Computed values

Formula & Space group & System & Functional & Result \\
\hline
HfTiCN & P3m1 & - & SevenNet-l3i5 (machine-learned potential) & Hill shear modulus 124.4 GPa; Young's modulus (Voigt–Reuss–Hill average) 319.7 GPa; c$_{11}$ 437.5 GPa; c$_{12}$ 156.2 GPa; c$_{13}$ 136.0 GPa; c$_{33}$ 498.3 GPa \\
BaMg$_2$Sb$_2$ & #164 & - & PBEsol & Hill shear modulus 25.80 GPa; Young's modulus (Voigt–Reuss–Hill average) 63.59 GPa; c$_{11}$ 75.11 GPa; c$_{12}$ 23.31 GPa; c$_{13}$ 22.94 GPa \\
NaInO$_2$ & #166 & - & PBEsol & Hill shear modulus 58.72 GPa; Young's modulus (Voigt–Reuss–Hill average) 147.3 GPa; c$_{11}$ 223.0 GPa; c$_{12}$ 76.15 GPa; c$_{13}$ 45.11 GPa \\
BaAlSiH & P3m1 & - & PBEsol & Hill shear modulus 41.31 GPa; Young's modulus (Voigt–Reuss–Hill average) 98.59 GPa; c$_{11}$ 136.1 GPa; c$_{12}$ 33.34 GPa; c$_{13}$ 27.60 GPa \\
Mg3CdAg4 & Im-3m & - & PET-OMAD-S (machine-learned potential) & Hill shear modulus 24.64 GPa; Young's modulus (Voigt–Reuss–Hill average) 66.45 GPa; highest phonon frequency at q = 0 for the cell used in the calculation 252.1 cm-1; energy of mixing ΔE$_{mix}$ (reference states: MgAg and CdAg, both in space group Pm$\bar{3}$m) -4.950 meV atom⁻¹; Voigt-Reuss-Hill Poisson ratio ν$_{VRH}$ 0.348 \\
HfSiC$_2$ & #115 & under biaxial strain of -1% in the (001) plane & PBEsol & Hill shear modulus 29.32 GPa; Young's modulus (Voigt–Reuss–Hill average) 83.49 GPa; c$_{11}$ 341.2 GPa; c$_{12}$ 62.29 GPa; c$_{13}$ 134.0 GPa; c$_{33}$ 303.4 GPa \\
Zr$_2$ScB$_6$ & #166 & - & PET-OMAD-S (machine-learned potential) & Hill shear modulus 200.7 GPa; Young's modulus (Voigt–Reuss–Hill average) 457.6 GPa; highest phonon frequency at q = 0 for the cell used in the calculation 764.2 cm-1; energy of mixing ΔE$_{mix}$ (reference states: ZrB$_2$ and ScB$_2$, both in space group P6/mmm) -20.03 meV atom⁻¹; Voigt-Reuss-Hill Poisson ratio ν$_{VRH}$ 0.140; polycrystalline P-wave velocity 9.424 km/s \\
NbRu$_2$Ir & #123 & - & PET-MAD-S 1.6 (machine-learned potential) & Hill shear modulus 129.2 GPa; Young's modulus (Voigt–Reuss–Hill average) 331.1 GPa; c$_{11}$ 365.2 GPa; c$_{12}$ 193.0 GPa; c$_{13}$ 206.5 GPa; c$_{33}$ 336.4 GPa \\
RuIr & #123 & using the NbIr cell parameters & MACE-MPA-0 (machine-learned potential) & Hill shear modulus 147.0 GPa; Young's modulus (Voigt–Reuss–Hill average) 339.4 GPa; c$_{11}$ 330.6 GPa; c$_{12}$ 21.62 GPa; c$_{13}$ 109.4 GPa; c$_{33}$ 351.9 GPa \\
Cd2BeSeTe2 & I-4m2 & - & PET-OMat-S (machine-learned potential) & Hill shear modulus 19.66 GPa; Young's modulus (Voigt–Reuss–Hill average) 51.36 GPa; c$_{11}$ 72.77 GPa; c$_{12}$ 20.72 GPa; c$_{13}$ 36.24 GPa; c$_{33}$ 66.94 GPa \\
InAl$_2$P$_2$As & #119 & - & PET-OMAD-S (machine-learned potential) & Hill shear modulus 34.41 GPa; Young's modulus (Voigt–Reuss–Hill average) 88.96 GPa; c$_{11}$ 127.1 GPa; c$_{12}$ 32.16 GPa; c$_{13}$ 55.89 GPa; c$_{33}$ 101.2 GPa \\
ordered InSb$_{0.25}$P$_{0.75}$ & #215 & - & PET-OMAD-S (machine-learned potential) & Hill shear modulus 27.67 GPa; Young's modulus (Voigt–Reuss–Hill average) 71.39 GPa; highest phonon frequency at q = 0 for the cell used in the calculation 297.4 cm-1; energy of mixing ΔE$_{mix}$ (reference states: InP and InSb, both in space group F$\bar{4}$3m) 36.98 meV atom⁻¹; Voigt-Reuss-Hill Poisson ratio ν$_{VRH}$ 0.290; empirical-model Hv 4.178 GPa \\